1. α-cristobalite SiO2(101) with 4.9 NH2 per nm², etch step (*O)2Si(OH)2 + H2O(g) → (*O)Si(OH)3 + *OH (H2O breaking the Si-O back bond; once the site has reacted with 1 H2O), 1.63 nm² cell: transition-state theory on HSE06-D3(BJ)//r²SCAN+rVV10 (remark: r2SCAN+rVV10 missed its lab check on barriers; the surface is metastable, as it has a lower form) log10 of the forward rate per vacant site (s⁻¹) from the gas at a reactant partial pressure of 1 Torr and 25 °C -16.7, log10 of the forward rate per vacant site (s⁻¹) from the gas at a reactant partial pressure of 1 Torr and 250 °C -8.9, log10 of the forward rate per vacant site (s⁻¹) from the gas at a reactant partial pressure of 1 Torr and 600 °C -4.7, log base 10 of the per-second reaction rate constant of the adsorbed species at 25 °C -13.2, log base 10 of the per-second reaction rate constant of the adsorbed species at 250 °C -2.4, log base 10 of the per-second reaction rate constant of the adsorbed species at 600 °C 3.4